Simulation summary

* pristine tantalum (110) substrate, surface Ta atom (bonded to H and 10 Ta, and to Si of the adsorbate; 0.1 Å above the adsorbate-free surface's top heavy atom; Ta-Ta 2.82 to 3.37 Å, Ta-adsorbate Si 2.84 Å) beside reacted SiH3(NiPr2) (split into C6H14NSi (on Ta) and 3 × H (on Ta)), surface coverage 0.81 nm⁻²: PBEsol ΔSCF on r2SCAN+rVV10 geometries (remark: its lab check passed, but had no case like this; other products may be lower) Ta 4f7/2 binding energy (referenced to the Fermi level, calibrated to one measured line) 22.15 eV, XPS chemical shift of Ta 4f7/2 from the substrate component 0.58 eV